Simulation summary

Crystal & Space group & Case & Theory & Remark & Result & observed \\
\hline
SrHfO3 & Cmcm & +1% biaxial strain in the (001) plane & DFT (r2SCAN) & without LO-TO splitting & highest phonon wavenumber at q = 0 (without LO–TO splitting) 815 cm⁻¹ & - \\
AuPdSn & Imm2 & - & r2SCAN+SOC & - & E_f -0.20 eV per atom & - \\
HfPtAl & P6_3/mmc & on the lattice of TiPtAl & DFT (LDA) & - & calculated band gap 0.00 eV & - \\
InGaSb2 & P-4m2 & 2 + 2 superlattice & hybrid DFT (HSE06) & - & calculated band gap 0.44 eV & Ga0.5In0.5Sb (alloy, F-43m): band gap = 0.34 eV \\
beta-TiCu3 & - & -1% uniaxial strain along [010] & PET-OMAD-S (machine-learned potential) & - & volume per atom 12.4 Å³/atom & - \\
InGa4PAs4 & R3m & - & DFT (PBEsol) & doubtful: the gap is so narrow that the bands may be crossed or inverted & calculated smallest direct gap 0.034 eV & - \\
Na2LiRhCl6 & R3 & - & MACE-MPA-0 (machine-learned potential) & - & E_f -1.44 eV per atom & - \\
Rb5AuO2Te & P4/mmm & - & LAK & - & effective mass of electrons 0.92 m_0 & - \\
Ba2SrIn2AsP3 & Cm & - & PET-MAD-S 1.6 (machine-learned potential) & - & E_f -1.02 eV per atom & - \\
Ga5PAs4 & I-4m2 & - & PET-OMAD-S+D3(BJ) (machine-learned potential) & - & lowest zone-center optical phonon frequency (negative if imaginary) 56.91 cm⁻¹ & - \\
Li2SiTeO6 & R3 & - & hybrid DFT (HSE06) & - & calculated smallest direct gap 5.771 eV; harmonic average of the effective mass of holes over crystal directions 2.871 m_0 & - \\
ilmenite-type NaMnCl3 & - & -1.5% biaxial strain in the (11-20) plane & DFT (r2SCAN) & - & magnetic moment per atom 1.00 μ_B/atom & - \\